Calculated properties

bare (0001) face of ruthenium, reaction [C8H17O3P]H* + HfCp(NMe2)3 → [C8H17O3P]Hf(C5H5)(NMe2)2* + HNMe2 (HfCp(NMe2)3 = (cyclopentadienyl)tris(dimethylamido)hafnium) at a full inhibitor layer of octylphosphonic acid (bound by OctPO3H2 → PC8H18O3* + ½ H2; 5.7 per nm²), less one molecule per cell,, 1.57 nm² surface unit cell, gas-phase pressure of 10 Pa | transition-state theory on optB88-vdW//r2SCAN+rVV10 (remark: not checked against measurements; from a constrained structure, not a true saddle; the reference layer relaxed to a lower form; with estimated vibrations) | Arrhenius activation energy for reaction from the adsorbed state (250 °C): 6.98 eV | log10 of the rate constant from the adsorbed state in s⁻¹ at 250 °C: -58.9 | base-10 logarithm of the reactive sticking coefficient, 250 °C: -69.4
O-MoO2Br*-bearing amorphous WO3 surface (4.1 OH per nm², representing native WOx) formed by O-H* + MoO2Br2 → O-MoO2Br* + HBr, reaction MoO2Br* + H2 → MoHO2* + HBr, 1.46 nm² surface unit cell, gas-phase pressure of 10 Pa | transition-state theory on ωB97M-V//r2SCAN+rVV10 (remark: not checked against measurements; one patch of a glass that a learned potential made) | Arrhenius activation energy for reaction from the adsorbed state (250 °C): 1.02 eV | log10 of the rate constant from the adsorbed state in s⁻¹ at 250 °C: 0.2 | base-10 logarithm of the reverse rate coefficient in s⁻¹ at 250 °C: 9.1 | Ea for desorption of the gaseous product (Arrhenius, 250 °C): 0.30 eV | log10(k_des/s⁻¹) of the gaseous product at 250 °C: 11.3 | base-10 logarithm of the reactive sticking coefficient, 250 °C: -12.1